- W3S8O in Cmmm: vdW-DF-cx cell volume per atom 26 Å³ per atom
- Ag2Al7 in P-31m: HSE06 computed electronic band gap 0.0 eV
- trigonal SrOs<sub>2</sub>O<sub>6</sub> in P-31m, no. 162: OFR2 cell volume per atom 14 Å³ per atom
- tetragonal SrMnCoP<sub>2</sub> in I-4m2, no. 119, on the lattice of SrMnIrP2: PBEsol (remark: without LO-TO splitting) ω<sub>max</sub>(Γ) 382 cm⁻¹
- La2AgSn in Fm-3m: r2SCAN formation energy -0.6 eV/atom
- trigonal SrMg<sub>5</sub>Sb<sub>4</sub> in P-3m1, no. 164: LDA formation energy -0.6 eV/atom
- orthorhombic MgScAlO<sub>4</sub> in Imma, no. 74: r2SCAN max. Γ phonon freq. (computed cell) 696.0 cm⁻¹, ΔE<sub>mix</sub> vs. Fd-3m MgAl<sub>2</sub>O<sub>4</sub> and Fd-3m MgSc<sub>2</sub>O<sub>4</sub> 56.45 meV atom⁻¹
- tetragonal LaCu<sub>2</sub>HgSi in I4mm, no. 107, on the lattice of LaZn2HgSi: HSE06 density of states within about 0.2 eV of the Fermi energy 0.394 states/eV per atom
- LaPdInGa2 in I-4m2, on the lattice of LaPdHgGa2: BEEF-vdW density of states within about 0.2 eV of the Fermi energy 0.441 states/eV per atom
- Fr2Rb6Te3Se in Fmm2: PBEsol static dielectric constant 6
- PtZn3 in P63/mmc: PBEsol (remark: without LO-TO splitting) ω<sub>max</sub>(Γ) 212 cm⁻¹
- orthorhombic TaRu<sub>3</sub>RhAl<sub>3</sub> in Amm2, no. 38: MACE-MPA-0 (machine-learned potential) cell volume per atom 14 Å³ per atom